At the PBEsol level, CuKC2 (space group P42/mmc) shows a lowest photon energy hν with α ≥ 10 μm⁻¹ of 2.249 eV, a R at 589 nm of 21.43 %, a n at 589 nm of 2.705, an optical extinction coefficient at a wavelength of 589 nm of 0.210, a n at 193 nm of 1.523 and an optical extinction coefficient at a wavelength of 193 nm of 0.571.
At the r2SCANh level, SnTiO4 (space group Pca21) (2:2 superlattice) shows a lowest photon energy hν with α ≥ 10 μm⁻¹ of 4.367 eV, a R at 589 nm of 14.88 %, a n at 589 nm of 2.256, an optical extinction coefficient at a wavelength of 589 nm of 0.000, a n at 193 nm of 1.978 and an optical extinction coefficient at a wavelength of 193 nm of 1.030.
At the HSE12 level, ZnCaP (space group C2/m) shows a lowest photon energy hν with α ≥ 10 μm⁻¹ of 2.469 eV, a R at 589 nm of 32.75 %, a n at 589 nm of 3.674, an optical extinction coefficient at a wavelength of 589 nm of 0.098, a n at 193 nm of 1.244 and an optical extinction coefficient at a wavelength of 193 nm of 2.092.
According to TPSS, MgTe (space group Fm-3m) has a lowest photon energy hν with α ≥ 10 μm⁻¹ of 2.637 eV, a R at 589 nm of 30.17 %, a n at 589 nm of 3.438, an optical extinction coefficient at a wavelength of 589 nm of 0.000, a n at 193 nm of 1.343 and an optical extinction coefficient at a wavelength of 193 nm of 2.696.
According to rev-vdW-DF2, Al2SeSBrCl (space group Pm) (2:2 superlattice) has a lowest photon energy hν with α ≥ 10 μm⁻¹ of 4.191 eV, a R at 589 nm of 15.33 %, a n at 589 nm of 2.287, an optical extinction coefficient at a wavelength of 589 nm of 0.000, a n at 193 nm of 2.027 and an optical extinction coefficient at a wavelength of 193 nm of 1.523.
According to HSE06, germanium-III has a lowest photon energy hν with α ≥ 10 μm⁻¹ of 1.618 eV, a R at 589 nm of 55.61 %, a n at 589 nm of 6.272, an optical extinction coefficient at a wavelength of 589 nm of 1.908, a n at 193 nm of 0.992 and an optical extinction coefficient at a wavelength of 193 nm of 2.690. In the lab, Ge (diamond, Fd-3m) shows a refractive index of 4 (300 K).
At the mTASK level, zinc metasilicate (space group R3c) shows a lowest photon energy hν with α ≥ 10 μm⁻¹ of 7.376 eV, a R at 589 nm of 7.588 %, a n at 589 nm of 1.760, an optical extinction coefficient at a wavelength of 589 nm of 0.000, a n at 193 nm of 1.985 and an optical extinction coefficient at a wavelength of 193 nm of 0.019. As measured, ZnSiO3 (amorphous) has a refractive index of 1.65 (at 589 nm).
According to GW (G0W0 from HSE06), PbSeS (space group P21212) (2:2 superlattice) has a lowest photon energy hν with α ≥ 10 μm⁻¹ of 1.590 eV, a R at 589 nm of 29.36 %, a n at 589 nm of 3.104, an optical extinction coefficient at a wavelength of 589 nm of 0.856, a n at 193 nm of 1.637 and an optical extinction coefficient at a wavelength of 193 nm of 1.942.
At the HSE06 level, Ti2CaSrO6 (space group P4/mmm) (1:1 superlattice) shows a lowest photon energy hν with α ≥ 10 μm⁻¹ of 4.187 eV, a R at 589 nm of 14.24 %, a n at 589 nm of 2.212, an optical extinction coefficient at a wavelength of 589 nm of 0.000 and a n at 193 nm of 2.222.
According to r²SCAN, barium zinc oxide (space group R-3m) has a lowest photon energy hν with α ≥ 10 μm⁻¹ of 3.886 eV, a R at 589 nm of 9.519 %, a n at 589 nm of 1.892, an optical extinction coefficient at a wavelength of 589 nm of 0.000, a n at 193 nm of 2.106 and an optical extinction coefficient at a wavelength of 193 nm of 1.153.
According to PBEsol, TiHfGe2O8 (space group P2/c) (2:2 superlattice) has a lowest photon energy hν with α ≥ 10 μm⁻¹ of 2.790 eV, a R at 589 nm of 19.38 %, a n at 589 nm of 2.573, an optical extinction coefficient at a wavelength of 589 nm of 0.000, a n at 193 nm of 2.247 and an optical extinction coefficient at a wavelength of 193 nm of 1.280.
According to sX-LDA, ordered AlSb0.5As0.5 (space group P-421m) (2:2 superlattice) has a lowest photon energy hν with α ≥ 10 μm⁻¹ of 2.632 eV, a R at 589 nm of 31.68 %, a n at 589 nm of 3.574, an optical extinction coefficient at a wavelength of 589 nm of 0.065, a n at 193 nm of 1.212 and an optical extinction coefficient at a wavelength of 193 nm of 2.401.
At the HSE06 level, BiCaSbO4 (space group Cm) (1:1 superlattice) shows a lowest photon energy hν with α ≥ 10 μm⁻¹ of 4.143 eV, a R at 589 nm of 15.64 %, a n at 589 nm of 2.308, an optical extinction coefficient at a wavelength of 589 nm of 0.000, a n at 193 nm of 2.495 and an optical extinction coefficient at a wavelength of 193 nm of 1.218.
According to mBEEF, tetragonal YNbO4 (space group I41/a) has a lowest photon energy hν with α ≥ 10 μm⁻¹ of 4.697 eV, a R at 589 nm of 14.22 %, a n at 589 nm of 2.211, an optical extinction coefficient at a wavelength of 589 nm of 0.000, a n at 193 nm of 2.402 and an optical extinction coefficient at a wavelength of 193 nm of 0.761.
According to HSE06, InVO4 (space group I41/a) has a lowest photon energy hν with α ≥ 10 μm⁻¹ of 4.151 eV, a R at 589 nm of 16.24 %, a n at 589 nm of 2.350, an optical extinction coefficient at a wavelength of 589 nm of 0.000, a n at 193 nm of 2.449 and an optical extinction coefficient at a wavelength of 193 nm of 0.917.
At the GW (G0W0 from r2SCAN) level, chalcopyrite CuBS2 shows a lowest photon energy hν with α ≥ 10 μm⁻¹ of 3.666 eV, a R at 589 nm of 23.64 %, a n at 589 nm of 2.893, an optical extinction coefficient at a wavelength of 589 nm of 0.000, a n at 193 nm of 2.056 and an optical extinction coefficient at a wavelength of 193 nm of 1.405.
According to MS-PBEl, RbKCu2C4 (space group P-4m2) (1 + 1 superlattice) has a lowest photon energy hν with α ≥ 10 μm⁻¹ of 2.480 eV, a R at 589 nm of 15.55 %, a n at 589 nm of 2.302, an optical extinction coefficient at a wavelength of 589 nm of 0.003, a n at 193 nm of 1.483 and an optical extinction coefficient at a wavelength of 193 nm of 0.408.
At the LDA level, LiBSe2 (space group I-42d) shows a lowest photon energy hν with α ≥ 10 μm⁻¹ of 3.722 eV, a R at 589 nm of 23.06 %, a n at 589 nm of 2.848, an optical extinction coefficient at a wavelength of 589 nm of 0.000, a n at 193 nm of 2.244 and an optical extinction coefficient at a wavelength of 193 nm of 2.280.
At the r²SCAN level, HgZnBa2O4 (space group P21/m) (2:2 superlattice) shows a lowest photon energy hν with α ≥ 10 μm⁻¹ of 3.599 eV, a R at 589 nm of 10.67 %, a n at 589 nm of 1.970, an optical extinction coefficient at a wavelength of 589 nm of 0.000, a n at 193 nm of 2.031 and an optical extinction coefficient at a wavelength of 193 nm of 1.315.
According to HSE06, aluminium arsenide (space group P42/mnm) has a lowest photon energy hν with α ≥ 10 μm⁻¹ of 3.475 eV, a R at 589 nm of 24.61 %, a n at 589 nm of 2.969, an optical extinction coefficient at a wavelength of 589 nm of 0.000, a n at 193 nm of 2.074 and an optical extinction coefficient at a wavelength of 193 nm of 2.729. Experiment gives AlAs (F-43m) a refractive index of 2.95 (at 850 nm).
At the LDA+U level, InBiV2O8 (space group I-4) (1 + 1 superlattice) shows a lowest photon energy hν with α ≥ 10 μm⁻¹ of 2.349 eV, a R at 589 nm of 27.72 %, a n at 589 nm of 3.224, an optical extinction coefficient at a wavelength of 589 nm of 0.010, a n at 193 nm of 2.466 and an optical extinction coefficient at a wavelength of 193 nm of 2.080.
At the GW (G0W0 from r2SCAN) level, dilanthanum trisulfide (space group P21/m) shows a lowest photon energy hν with α ≥ 10 μm⁻¹ of 3.462 eV, a R at 589 nm of 22.33 %, a n at 589 nm of 2.792, an optical extinction coefficient at a wavelength of 589 nm of 0.011, a n at 193 nm of 2.663 and an optical extinction coefficient at a wavelength of 193 nm of 1.756. When La2S3 (phase not stated) is measured, the refractive index is 2.85 (at 589 nm).
At the r2SCAN+D3(BJ) level, ordered Sn0.5Ge0.5Se2 (space group I-4) (3:3 superlattice) shows a lowest photon energy hν with α ≥ 10 μm⁻¹ of 2.325 eV, a R at 589 nm of 28.88 %, a n at 589 nm of 3.323, an optical extinction coefficient at a wavelength of 589 nm of 0.032, a n at 193 nm of 1.865 and an optical extinction coefficient at a wavelength of 193 nm of 1.761.
At the PBEsol level, RbCsC2N2 (space group Pm) (1:1 superlattice) shows a lowest photon energy hν with α ≥ 10 μm⁻¹ of 5.649 eV, a R at 589 nm of 6.983 %, a n at 589 nm of 1.718, an optical extinction coefficient at a wavelength of 589 nm of 0.000, a n at 193 nm of 2.194 and an optical extinction coefficient at a wavelength of 193 nm of 0.370.
At the PBEsol level, Ba2CPNBr2 (space group Cm) shows a lowest photon energy hν with α ≥ 10 μm⁻¹ of 2.861 eV, a R at 589 nm of 16.48 %, a n at 589 nm of 2.366, an optical extinction coefficient at a wavelength of 589 nm of 0.000, a n at 193 nm of 2.096 and an optical extinction coefficient at a wavelength of 193 nm of 0.987.
According to r²SCAN, ScCuS2 (space group I-42d) has a lowest photon energy hν with α ≥ 10 μm⁻¹ of 2.123 eV, a R at 589 nm of 34.32 %, a n at 589 nm of 3.779, an optical extinction coefficient at a wavelength of 589 nm of 0.421, a n at 193 nm of 1.985 and an optical extinction coefficient at a wavelength of 193 nm of 1.389.
According to PBEsol, AlIrBe4 (space group F-43m) has a lowest photon energy hν with α ≥ 10 μm⁻¹ of 1.464 eV, a R at 589 nm of 45.92 %, a n at 589 nm of 4.810, an optical extinction coefficient at a wavelength of 589 nm of 1.349, a n at 193 nm of 2.635 and an optical extinction coefficient at a wavelength of 193 nm of 2.803.
At the r²SCAN level, NbTaY2O8 (space group P2/c) (2:2 superlattice) shows a lowest photon energy hν with α ≥ 10 μm⁻¹ of 4.695 eV, a R at 589 nm of 14.15 %, a n at 589 nm of 2.206, an optical extinction coefficient at a wavelength of 589 nm of 0.000, a n at 193 nm of 2.425 and an optical extinction coefficient at a wavelength of 193 nm of 0.905.
At the LAK level, Ag2SiTeSe2 (space group Cmc21) shows a lowest photon energy hν with α ≥ 10 μm⁻¹ of 2.206 eV, a R at 589 nm of 29.15 %, a n at 589 nm of 3.317, an optical extinction coefficient at a wavelength of 589 nm of 0.298, a n at 193 nm of 1.987 and an optical extinction coefficient at a wavelength of 193 nm of 1.639.
According to rev-vdW-DF2, ordered GeS0.5Te0.5 (space group Pm) has a lowest photon energy hν with α ≥ 10 μm⁻¹ of 0.856 eV, a R at 589 nm of 50.04 %, an optical extinction coefficient at a wavelength of 589 nm of 2.294, a n at 193 nm of 0.979 and an optical extinction coefficient at a wavelength of 193 nm of 2.011.
At the r2SCAN+rVV10 level, Ga4Se4TeS (space group Imm2) (1:1 superlattice) shows a lowest photon energy hν with α ≥ 10 μm⁻¹ of 3.005 eV, a R at 589 nm of 22.15 %, a n at 589 nm of 2.778, an optical extinction coefficient at a wavelength of 589 nm of 0.005, a n at 193 nm of 1.960 and an optical extinction coefficient at a wavelength of 193 nm of 1.938.
At the r²SCAN level, RbO (space group Cmce) shows a lowest photon energy hν with α ≥ 10 μm⁻¹ of 3.495 eV, a R at 589 nm of 6.975 %, a n at 589 nm of 1.718, an optical extinction coefficient at a wavelength of 589 nm of 0.000, a n at 193 nm of 1.860 and an optical extinction coefficient at a wavelength of 193 nm of 0.287.